formula & theory & shortest Mo(adsorbate)–Mo(surface) bond length [Å] & shortest C-Mo distance (adsorbate C, surface Mo) [Å] & shortest H-Mo distance (adsorbate H, surface Mo) [Å] & maximum Mo–C bond distance in the adsorbate [Å] & maximum C–C bond distance in the adsorbate [Å] & C–H bond distance in the adsorbate [Å] \\
\hline
Mo(CH2CHCH2)Cp adsorbed on Mo(321) & rev-vdW-DF2 & 2.58 & 2.23 & 2.10 & 2.52 & 1.54 & 1.14 \\